First-principles data

With r2SCAN+rVV10, we obtain for Sr2Bi [I4/mmm] an axial strain ε_a (%) at a volume strain of 1% of 0.40 and a linear strain along c (%) per 1% increase in volume of 0.20.